Sc5S7 (C2/m), interstitial Ca by r²SCAN (remark: with the framework broken) => Ca–host binding energy for a single guest atom -0.96 eV
orthorhombic Sr2GeO4 (Pna21), Ca_i center by r²SCAN (remark: with the framework broken) => Ca–host binding energy for a single guest atom -0.85 eV